Computed values

crystal  space group  system  functional  remark  result
RbPbTlBr6  P312  +1.5% biaxial strain in the (11-20) plane  evGW0@r2SCAN  -  calculated minimum vertical band gap 3.898 eV
AlB2GaIn2N6  P1, No. 1  pressurized to 1.5 GPa  r2SCAN  -  calculated minimum vertical band gap 2.355 eV
Pb2ZnO2Br2  C2/m  -  LDA  -  calculated minimum vertical band gap 2.265 eV
Al3BiIn3P5  Cm, No. 8  -  HISS  -  calculated minimum vertical band gap 1.457 eV; hole eff. mass (directional harmonic avg.) 0.266 m₀
AsSb3Se4Te2  Pm, No. 6  -  HSE06+D3(BJ)  -  calculated minimum vertical band gap 0.483 eV; hole eff. mass (directional harmonic avg.) 0.176 m₀
BiMoN3  Cmcm, No. 63  under biaxial strain of -3% in the (001) plane  HISS  -  calculated minimum vertical band gap 2.326 eV; E(ε) − E(0) 20.20 meV/atom; mean in-plane normal stress in the tension-positive convention -8.335 GPa
Cu2HgSSnTe3  Cm, No. 8  -  HSE06  doubtful  calculated minimum vertical band gap 0.451 eV
Mg3S2Se4Zn3  Cm, No. 8  -1% uniaxial strain parallel to [010]  PBEsol  -  calculated minimum vertical band gap 1.854 eV
InAl4Sb5  I-4m2  -1.6% biaxial strain in the (001) plane  HSE03  -  calculated minimum vertical band gap 1.560 eV
BrF4Ge4I3  Cm, No. 8  -  LDA  -  calculated minimum vertical band gap 2.374 eV
Rb2Ga2SiGe  P-6m2  +1% biaxial strain in the (0001) plane  HSE06  -  calculated minimum vertical band gap 0.774 eV; E(ε) − E(0) 2.314 meV/atom; mean in-plane normal stress in the tension-positive convention 1.210 GPa
BiCuO2  P63/mmc, No. 194  -  DD-RSH-CAM  -  calculated minimum vertical band gap 3.424 eV
Rb4ClBr3  Pm-3m  -  HSE06  -  calculated minimum vertical band gap 5.522 eV
HInSnSr  P3m1, No. 156  -  r2SCAN+rVV10  -  calculated minimum vertical band gap 0.902 eV
Cu2GaInSe4  I-4, No. 82  -  HSE06  -  calculated minimum vertical band gap 1.098 eV
LaY2LuO6  P3m1  -1.5% biaxial strain in the (0001) plane, other dimensions held  DSH+SOC  -  calculated minimum vertical band gap 6.974 eV